First-principles data

1. Li2TiO3 (Immm), (010) surface, 5.9 Å film: rigid-ion Morse (force field) specific surface energy 1.26 J m-2
2. chalcopyrite silver gallium selenide, (110)-oriented surface, 8.4 Å thick film: PBE0@PBE E_vac − E_VBM 6.76 eV
3. TiSnSe2Te2 (Pm): r2SCAN+D3(BJ) density of states N(E) averaged over approximately E_F ± 0.4 eV 0.356 states/eV per atom
4. zincblende gallium arsenide, (110)-oriented surface, 8.1 Å thick film: WC+SOC CBM depth below vacuum 3.97 eV; vs expt.: electron affinity = 4.07 eV (single crystal, (110) face, photoelectric threshold minus gap)
5. Al3GaAs4 (Amm2, no. 38), neutral As vacancy (V_As) (next to 4 Al), 32-atom host supercell: optB88-vdW (remark: doubtful) total spin moment per cell 0.443 μB, maximum spin magnetic moment on a single atom 0.036 μB
6. CuZn2As2O8 (P-1), (001) surface, 12.6 Å film: PBE+D3(BJ) (remark: doubtful: it includes the strain energy of another functional's geometry) specific surface energy 0.47 J m-2
7. Zn2CdO3 (P3m1, no. 156), In substitutional on Zn (In_Zn) (site 1 of 2), 1 out of 8: MACE-MPA-0 (machine-learned potential) substitution energy -0.01 eV
8. SiGeO4 (P63mc): PBEsol+D3(BJ) (remark: doubtful: it includes the strain energy of another functional's geometry) formation energy referenced to the P63/mmc phases of SiO2 and GeO2 11.11 meV atom⁻¹
9. hexagonal diamond Sn (P63/mmc), (0001) surface, 11.6 Å film, hydrogen-capped: PBE (remark: doubtful) density of states N(E) averaged over approximately E_F ± 0.2 eV 0.028 states/eV per atom
10. hafnium oxide (HfO2) (Pca2_1, no. 29): AM05 (remark: doubtful: it includes the strain energy of another functional's geometry) ΔH_f -3.56 eV/atom; vs expt.: HfO2 (monoclinic, P21/c): formation enthalpy = -1144.7 kJ/mol (298 K)
11. ZrNi2 (Fd-3m), neutral Ni-on-Zr antisite, 24-atom cell: PBE density of states N(E) averaged over approximately E_F ± 0.4 eV 0.888 states/eV per atom
12. L21 GaZrCo2, (110)-oriented surface, 8.5 Å thick film: CHGNet 0.3.0 (machine-learned potential) specific surface energy 1.06 J m-2
13. In2PAs (I-42d, no. 122): MACE-MPA-0 (machine-learned potential) ΔH_f -0.25 eV/atom
14. YScGeSiO7 (P1): PBE ΔH_f -2.88 eV/atom
15. Ge5C (I-4m2, no. 119), In substitutional on C (In_C), 1 out of 5: LDA density of states N(E) averaged over approximately E_F ± 0.4 eV 0.132 states/eV per atom
16. wurtzite cadmium sulfide (P6_3mc, no. 186), (11-20)-oriented surface, 8.4 Å thick film: PBE CBM depth below vacuum 4.29 eV; vs expt.: CdS (P63mc): electron affinity = 4.5 eV
17. In2ClI (C2/m, no. 12): PBE calculated E_gap 1.05 eV
18. SiGe (Cm, no. 8), neutral Ge vacancy (V_Ge) (next to 2 Ge and 2 Si), germanium-rich, 30 atoms/cell: PBEsol E_form 3.21 eV
19. Hf3ZrMo2N6 (R3), Pb substituting for Zr, 1 in 4: r²SCAN unit cell dimension a 5.281 angstrom, c-axis lattice parameter 17.27 angstrom, doped-site bond distance d_avg, averaged over the 6 nearest neighbours 2.569 angstrom, atomic volume change ΔΩ/Ω_0 1.674 %
20. SnGe7 (R3m, no. 160), neutral Ge vacancy (V_Ge) (site 1 of 7), tin-rich, 32 atoms/cell: PET-MAD-S 1.6 (machine-learned potential) E_form 1.28 eV
21. HfTiO4 (P21/m): PBEsol V/N 10.5 Å3/atom
22. AlInS3 (R32, no. 155), Ge substitutional on In (Ge_In), 1 out of 6: PBE (remark: doubtful) total spin moment per cell 0.247 μB, maximum spin magnetic moment on a single atom 0.046 μB
23. SiGeN2O (P2_1, no. 4): PBE calculated smallest direct gap 3.564 eV
24. SnGe2SeTe2 (P3m1, no. 156), (11-20)-oriented surface, 4.2 Å thick film: HSE06@PBE E_vac − E_VBM 5.06 eV
25. WTaO4 (Cmmm, no. 65): LDA (remark: doubtful: it includes the strain energy of another functional's geometry) ΔH_f -2.63 eV/atom
26. MnP-type chromium phosphide (Pnma, no. 62), (100)-oriented surface, 10.6 Å thick film: PBEsol (remark: doubtful) density of states N(E) averaged over approximately E_F ± 0.2 eV 0.961 states/eV per atom
27. CuAuTe (Cmcm), (010) surface, 13.3 Å film: LDA (remark: doubtful: it includes the strain energy of another functional's geometry) specific surface energy 0.50 J m-2
28. Al3MgB8 (Pmmm, no. 47), neutral B vacancy (V_B) (site 3 of 3), 48-atom host supercell: r²SCAN density of states N(E) averaged over approximately E_F ± 0.4 eV 0.142 states/eV per atom
29. AlZn (R-3m, no. 166), neutral Al on the Zn site (Al_Zn), zinc-rich, 50 atoms/cell: optB86b-vdW (remark: doubtful: it includes the strain energy of another functional's geometry) E_form -0.03 eV
30. Al4TaTi (Amm2, no. 38): SevenNet-l3i5 (machine-learned potential) V/N 16.1 Å3/atom
31. Al4Ga3InP6As2 (Pm, no. 6): HSE06@PBE calculated E_gap 1.93 eV
32. Au2BrCl (I-4m2): PBE+D3(BJ) density 8.049 g/cm^3, average nearest-neighbor distance ⟨d_NN⟩ 2.347 angstrom, unit cell dimension a 6.912 angstrom, c-axis lattice parameter 8.798 angstrom, average distance between Cl and its 2 nearest neighbours 2.320 angstrom, average distance between Br and its 2 nearest neighbours 2.427 angstrom